1. HfO₂/SiO₂/(001) Si heterostructure, O atom (bonded to 1 Si at 1.62 Å and 1 Al at 1.70 Å with an angle of 136°; bonded to the added Al; at the Si/SiO2 interface at the channel's upper face) at a Si dangling bond (backed by two Si and one O) with Al in place of the Si (charge 0; 0.7 Å into the Si from the Si/SiO2 interface at the channel's upper face) in a stack: HSE06 ΔSCF (remark: atoms' shifts narrowly missed their lab check; one small model of the interface) XPS binding-energy shift of O 1s from the same atom's defect-free value -0.63 eV
2. amorphous Al₂O₃ with 7.2 OH groups/nm², O atom (bonded to C and Hf; O-C 1.41 Å, O-Hf 1.99 Å; one of 2 alike) of intact adsorbed Hf(OiPr)4, coverage 0.45 per nm²: r2SCAN ΔSCF on r2SCAN+rVV10 geometries (remark: not checked against measurements; one small patch, and a learned potential made the glass; the surface is metastable, as it has a lower form) core-level O 1s binding-energy shift (relative to O bonded to C and Hf in gaseous Hf(OiPr)4) -1.14 eV, initial-state part of the O 1s shift (relative to O bonded to C and Hf in gaseous Hf(OiPr)4) -0.43 eV, final-state (screening) part of the O 1s shift (relative to O bonded to C and Hf in gaseous Hf(OiPr)4) -0.71 eV